Computed values

compound, case, theory, remark, result
Cu_6 on clean Si(100)-p(2×2) with buckled dimers, "most stable structure located, not reacted with the substrate", HSE06+D3(BJ)//r²SCAN+rVV10, the same calculation in r2SCAN+rVV10 missed its lab check, energy released per atom on forming the adsorbed cluster from free gas-phase atoms (positive if exothermic) 3.18 eV; energy cost of dividing into two surface-bound clusters with 4 and 2 atoms 0.12 eV
"cluster of 5 nickel atoms on a silanized, (101)-oriented α-cristobalite SiO2 substrate with 2.4 trimethylsilyloxy and 2.4 OH groups per square nanometre", "most stable structure located, not reacted with the substrate", rev-vdW-DF2, the same calculation in r2SCAN+rVV10 missed its lab check; may include a change of the surface itself; an atom lies within the surface; rests on an intact structure that is metastable against reacting with the surface; the program warned about an electronic state, energy released per atom on forming the adsorbed cluster from free gas-phase atoms (positive if exothermic) 2.73 eV
Pt_3 cluster on TiN(111) with F at 100% of the next-layer N sites, "best structure found, including reacted configurations", DFT (PBEsol), "the same calculation in r2SCAN+rVV10 missed its lab check; it reacts with the surface, and a lower structure may well be missing; the program warned about an electronic state; an idealized termination", energy released per atom on forming the adsorbed cluster from free gas-phase atoms (positive if exothermic) 5.02 eV
a 4-atom Sn cluster on Ir(111), "lowest form found, unreacted with the surface", DFT (PBEsol), the same calculation in r2SCAN+rVV10 missed its lab check; the program warned about an electronic state, energy released per atom on forming the adsorbed cluster from free gas-phase atoms (positive if exothermic) 5.01 eV
a 6-atom Mg cluster on bare InP(110), "lowest form found, unreacted with the surface", HSE06+D3(BJ)//r²SCAN+rVV10, "the same calculation in r2SCAN+rVV10 missed its lab check; a larger cell may hold a lower, longer shape; the flat form isn't level", energy released per atom on forming the adsorbed cluster from free gas-phase atoms (positive if exothermic) 1.79 eV
a 6-atom Sb cluster on monolayer 1T-PtSe2, "lowest form found, unreacted with the surface", rev-vdW-DF2, the same calculation in r2SCAN+rVV10 missed its lab check, energy released per atom on forming the adsorbed cluster from free gas-phase atoms (positive if exothermic) 2.56 eV; energy cost of dividing into two surface-bound clusters with 4 and 2 atoms 1.18 eV; energy cost of dividing into two surface-bound clusters with 3 and 3 atoms 1.84 eV
"Nb5 cluster on defective freestanding 1L-MoS2, with 1 of every 16 top-face S atoms missing", "most stable structure located, not reacted with the substrate", DFT (PBEsol), the same calculation in r2SCAN+rVV10 missed its lab check; rests on an intact structure that is metastable against reacting with the surface; the program warned about an electronic state, energy released per atom on forming the adsorbed cluster from free gas-phase atoms (positive if exothermic) 5.82 eV